- strontium fluoride (SrF2) (space group Fm-3m, no. 225), fluorite structure, uniaxial tension along [111], all other stress components relaxed: r2SCAN meta-GGA distance between the Sr-F neighbours that the load stretches most (at 12.5% tensile strain) 2.797 Å, distance between the Sr-F neighbours that the load stretches most (at 15% tensile strain) 2.872 Å, distance between the Sr-F neighbours that the load stretches most (at 17.5% tensile strain) 2.950 Å, distance between the Sr-F neighbours that the load stretches most (at 20% tensile strain) 3.030 Å